Calculations on TbYbS3 [Cmcm] with DFT-r2SCAN yield an abs(ms) on Yb (SOC, no Tb-4f moments) of 0.62 μ_B.